Zr4Al3 in P6/mmm, #191
functional: r2SCAN
total magnetic moment per atom: 0.0 μB/atom

C: diamond with 1 B and 1 S added, and 4 C removed, structure 121e99
functional: PBEsol
energy change from the start: -0.19 eV

LiGdCu2P2 in P-3m1, #164
functional: r2SCAN
ΔH_f: -0.9 eV/atom

CsAlSiO4 in F-43m, #216
functional: DD-r2SCANH with spin-orbit coupling
excess of the smallest direct bandgap over the fundamental bandgap at the DD-r2SCANH level: 0.00 eV